rocksalt ZrN, chromium incorporated on the zirconium sublattice, 6.25% Cr by HSE06 => density of states within about 0.4 eV of the Fermi level 0.270 states/eV per atom, spin polarisation near the Fermi level 1.11 %, largest spin moment on one atom 2.605 μB
monoclinic Ti8Ir2Ga(110) surface (space group C2/m), 8.2 Å film by r2SCAN-L (remark: doubtful: it includes the strain energy of another functional's geometry) => surface energy 1.97 J/m2
tetragonal RuRh4Al5(101) surface (space group P4/mmm), 5.8 Å film by optPBE-vdW (remark: doubtful: it includes the strain energy of another functional's geometry) => surface energy 2.65 J/m2
Fe2CoPt3, (010) thin film, about 11 Å thick ({110} on the underlying tetragonal axes) by PBEsol => lattice constant a 3.787 Å, lattice constant b 7.416 Å, mean distance to the nearest neighbour 2.585 Å, height between the outermost atoms 9.402 Å